Simulation summary

Formula, Space group, Case, Method, Remark, Energy of formation [eV]
Zr4AlC2Sb, P-6m2, "neutral Al-on-Zr antisite (site 2 of 2), 32-atom cell, from the pure elements", PBEsol, -, 2.32
Ge3SSeTe, P1, "V_S (q = 0) (site 1 of 2), 36-atom cell, from the pure elements", HSE06, -, 1.81
Cd2HgS3, P63mc, "neutral S-on-Hg antisite, 36-atom cell, from the pure elements", PBEsol, -, 1.93
AgMnSnSe4, Imma, "Sn_i (q = 0), 28-atom cell, from the pure elements", MS-PBEl, doubtful: it includes the strain energy of another functional's geometry, 0.19
RaGa2SiSe6, P1, "V_Se (q = 0) (site 2 of 6), 30-atom cell, from the pure elements", r2SCAN, -, 2.48
ScAg8, I4/mmm, "V_Ag (q = 0) (next to 11 Ag and 1 Sc), 27-atom cell, Ag-rich", HSE06, doubtful: it includes the strain energy of another functional's geometry, 0.70
Ta6VFe, I4/mmm, "Ta_Fe (q = 0), 32-atom cell, from the pure elements", MS1, doubtful: it includes the strain energy of another functional's geometry, 0.48
Cd2Zn2Se3Te, Pm, "neutral Li interstitial, 32-atom cell, from the pure elements", HSE06, doubtful: it includes the strain energy of another functional's geometry, 0.38
Ca3Au4Sn, R-3m, "neutral Ca vacancy (14-fold site), 32-atom cell, from the pure elements", MACE-MPA-0 (machine-learned potential), -, 2.13
Sr2Pt3PdSi4, P-4m2, "V_Si (q = 0) (site 1 of 3), 30-atom cell, from the pure elements", SOGGA, doubtful: it includes the strain energy of another functional's geometry, 2.06
Ca2CoIn8, P4/mmm, "V_Ca (q = 0), 33-atom cell, from the pure elements", PET-OMAD-S (machine-learned potential), -, 1.98
ordered Hg0.5Zn0.5S, R3m, "V_S (q = 0) (next to 1 Hg and 3 Zn), 28-atom cell, from the pure elements", TM, doubtful: it includes the strain energy of another functional's geometry, 1.93
zinc-blende AlAs, F-43m, "neutral As interstitial, 54-atom cell, Al-rich", LDA, doubtful: it includes the strain energy of another functional's geometry, 4.18
Mg12AuIn3, P4/mmm, "neutral Mg vacancy (site 5 of 5), 32-atom cell, from the pure elements", mBEEF, doubtful: it includes the strain energy of another functional's geometry, 0.78
La2Ir4CuGa3, P-4m2, "Cu_i (q = 0), 30-atom cell, from the pure elements", SG4, doubtful: it includes the strain energy of another functional's geometry, 1.11
In2Al3As3Sb2, Imm2, "Sb_Al (q = 0) (site 3 of 3), 50-atom cell, from the pure elements", SevenNet-l3i5 (machine-learned potential), -, 1.58
YGaAl6N8, P-42m, "Cu_i (q = 0), 32-atom cell, from the pure elements", r2SCAN+D3(BJ)-ATM, doubtful: it includes the strain energy of another functional's geometry, 5.91
Mg4Pt5Al, P4/mmm, "Mg_Al (q = 0), 40-atom cell, from the pure elements", PET-OMat-S (machine-learned potential), -, 0.35
CuCrGeS4, C2/m, "V_Ge (q = 0), 28-atom cell, from the pure elements", r2SCAN, -, 3.62
SnHfNb2S8, P2/m, "Sn_Nb (q = 0) (site 1 of 2), 24-atom cell, from the pure elements", MS-B86bl, doubtful: it includes the strain energy of another functional's geometry, 1.97
Sc2Rh5P2, P4/mmm, "Rh_i (q = 0), 36-atom cell, from the pure elements", PET-OMat-S (machine-learned potential), -, 2.05
ordered InP0.75As0.25, P3m1, "V_In (q = 0) (site 4 of 4), 32-atom cell, from the pure elements", r2SCAN+D3(BJ), -, 4.53
CuBiIn4Se8, R3m, "V_Se (q = 0) (next to 1 Cu and 3 In), 28-atom cell, from the pure elements", LDA, doubtful: it includes the strain energy of another functional's geometry, 1.90
In2GaAl3Sb6, Pm, "neutral Sb vacancy (site 5 of 6), 24-atom cell, from the pure elements", AM05, doubtful: it includes the strain energy of another functional's geometry, 2.61